DFT results

1. InAsO3 (R3m): r²SCAN lattice constant a 5.812 Å, cell length c 7.987 Å, mass density 5.069 g/cc, mean nearest-neighbour distance 1.859 Å
2. Sr2PdGa3 (P-6m2): r²SCAN lattice constant a 4.328 Å, cell length c 9.340 Å, mass density 5.380 g/cc, mean nearest-neighbour distance 2.791 Å
3. AgCu2AsTe4 (I-42m), -0.8% isotropic strain within the (001) plane: r²SCAN lattice constant a 6.112 Å, cell length c 11.94 Å, mass density 6.109 g/cc, mean nearest-neighbour distance 2.587 Å, d_min(Te–first shell) 2.545 Å, distance from tellurium to the furthest atom in its first coordination sphere 2.761 Å
4. ordered In2.5Ga0.5S4 (I-4), at 2 GPa: r²SCAN lattice constant a 8.989 Å, cell length c 7.757 Å, mass density 4.770 g/cc, mean nearest-neighbour distance 2.461 Å, d_min(In–first shell) 2.488 Å, distance from indium to the furthest atom in its first coordination sphere 2.888 Å
5. ordered Hf0.5Zr0.5S2 (P2/m): r2SCAN+D3(BJ) lattice constant a 5.851 Å, lattice parameter b 3.645 Å, cell length c 6.313 Å, mass density 4.908 g/cc, mean nearest-neighbour distance 2.539 Å, conventional unit cell angle β 90.01 °
6. BaSrZnAl (R3m): r²SCAN lattice constant a 4.516 Å, cell length c 26.18 Å, mass density 3.418 g/cc, mean nearest-neighbour distance 3.028 Å
7. Cd2ZnS3 (Cmc21): r²SCAN lattice constant a 4.016 Å, lattice parameter b 21.16 Å, cell length c 6.581 Å, mass density 4.588 g/cc, mean nearest-neighbour distance 2.438 Å
8. ZnBiI (Cmcm): r2SCAN+D3(BJ) lattice constant a 4.769 Å, lattice parameter b 21.06 Å, cell length c 4.278 Å, mass density 6.203 g/cc, mean nearest-neighbour distance 2.683 Å
9. ordered W0.75Mo0.25C (P-6m2): r²SCAN lattice constant a 2.912 Å, cell length c 11.33 Å, mass density 13.89 g/cc, mean nearest-neighbour distance 2.197 Å
10. La6IrO12 (R-3), [0001] axis strained uniaxially by +1.6%: HSE lattice constant a 10.23 Å, cell length c 10.06 Å, mass density 6.648 g/cc, mean nearest-neighbour distance 2.185 Å, d_min(La–first shell) 2.325 Å, distance from lanthanum to the furthest atom in its first coordination sphere 2.747 Å
11. In4Bi (P-3m1): r²SCAN lattice constant a 3.466 Å, cell length c 13.38 Å, mass density 7.972 g/cc, mean nearest-neighbour distance 3.312 Å
12. InGa2N3 (P3m1), -1.2% biaxial strain in the (0001) plane: r²SCAN lattice constant a 3.259 Å, cell length c 8.198 Å, mass density 6.525 g/cc, mean nearest-neighbour distance 1.965 Å, d_min(Ga–first shell) 1.917 Å, distance from gallium to the furthest atom in its first coordination sphere 1.986 Å
13. MgCdS2 (R3m), -1.5% biaxial strain in the (0001) plane: r²SCAN lattice constant a 4.019 Å, cell length c 20.22 Å, mass density 3.538 g/cc, mean nearest-neighbour distance 2.460 Å, d_min(Mg–first shell) 2.437 Å, distance from magnesium to the furthest atom in its first coordination sphere 2.449 Å
14. Zn3In2O6 (R3m), -1.5% isotropic strain within the (0001) plane: HSE lattice constant a 3.356 Å, cell length c 42.42 Å, mass density 6.281 g/cc, mean nearest-neighbour distance 1.994 Å, d_min(In–first shell) 1.938 Å, distance from indium to the furthest atom in its first coordination sphere 2.212 Å
15. Ba3ZrTi2O9 (P-3m1): HSE lattice constant a 5.719 Å, cell length c 7.015 Å, mass density 6.208 g/cc, mean nearest-neighbour distance 2.157 Å
16. ordered Mg0.5Hg0.5Te0.5Se0.5 (Cm): r²SCAN lattice constant a 14.75 Å, lattice parameter b 4.474 Å, cell length c 7.635 Å, mass density 5.790 g/cc, mean nearest-neighbour distance 2.667 Å, conventional unit cell angle β 100.7 °